Computed values

a-In–Ga–Zn–O with cation ratio In:Ga:Zn = 3:1:2, O atom (of a hydroxyl; neighbours Zn at 1.99 Å (which has 4 O), In at 2.16 Å (6 O), Ga at 2.30 Å (5 O); H at 0.973 Å; 0.97 Å from the defect) at interstitial H (charge +1; as a hydroxyl; nearest metals Zn at 2.5 Å, In at 2.7 Å, Ga at 2.8 Å, Ga at 3.0 Å and In at 3.1 Å), broadened by 1 eV, energy scale aligned to the experimental peak of ZnO by r2SCAN with a full core hole (remark: not checked against measurements; a learned potential made the glass; the structure isn't a minimum in HSE06) -> peak photoabsorption cross section in the single-peaked O K-edge spectrum 1.48 Mb
InGaZnO4 in a low-density amorphous state at 5.53 g/cm³, O atom (neighbours Ga at 1.81 Å (which has 4 O), In at 2.09 Å (5 O), In at 2.15 Å (5 O), Zn at 2.37 Å (5 O)), undefected host, quenched structure no. 8, broadening width 1 eV, energies corrected to reproduce the experimental peak in ZnO by r2SCAN with half a core hole (remark: not checked against measurements; a learned potential made the glass) -> O K-edge XAS peak cross-section (1st of 3 peaks) 0.71 Mb, O K-edge absorption cross section at the 2nd of 3 peaks 1.02 Mb, absolute height of the 3rd of 3 oxygen K-edge absorption peaks 1.03 Mb
amorphous Ga-Zn oxide (Ga:Zn = 2:1), O atom (neighbours Ga at 1.83 Å (which has 5 O), Ga at 1.85 Å (4 O), Zn at 1.99 Å (4 O)), defect-free, quenched sample 4, 1 eV broadening, energy scale calibrated to ZnO's measured peak by LAK with a full core hole on r2SCAN geometries (remark: not checked against measurements; a learned potential made the glass) -> O K-edge XAS peak cross-section (1st of 3 peaks) 0.95 Mb, O K-edge absorption cross section at the 2nd of 3 peaks 1.14 Mb, absolute height of the 3rd of 3 oxygen K-edge absorption peaks 0.43 Mb
In-Ga-O in the amorphous phase (In:Ga at. ratio 1:5), O atom (neighbours Ga at 1.84 Å (which has 4 O), Ga at 1.90 Å (5 O), In at 2.15 Å (5 O)), undefected host, quenched structure no. 8, broadening width 1 eV, energies corrected to reproduce the experimental peak in ZnO by LAK with a full core hole on r2SCAN geometries (remark: not checked against measurements; a learned potential made the glass) -> O K-edge XAS peak cross-section (1st of 4 peaks) 1.09 Mb, O K-edge absorption cross section at the 2nd of 4 peaks 0.64 Mb, absolute height of the 3rd of 4 oxygen K-edge absorption peaks 0.79 Mb, oxygen K-edge X-ray absorption cross section at peak 4 of 4 0.52 Mb